formula & case & method & remark & N–H bond length [Å] & N-C bond length (min) [Å] & longest N–C bond length [Å] & length of the N-Hf bond to the substrate [Å] & H-to-acceptor separation in the H bond donated to oxygen [Å] & vertical position with respect to the top non-H surface atom prior to adsorption [Å] \\
\hline
fluorine-terminated m-HfO$_2$(001) with a bridging F density of 7.6 nm⁻² & N atom (bonded to H and 2 C, and to Hf of the surface; donating an H bond to O) of intact adsorbed HNMe2, adsorbed at a surface density of 0.95 × 10¹⁴ per cm² & r²SCAN+rVV10 & one of several forms of this termination; the surface is metastable, as it has a lower form & 1.02 & 1.47 & 1.48 & 2.35 & 2.12 & 1.1 \\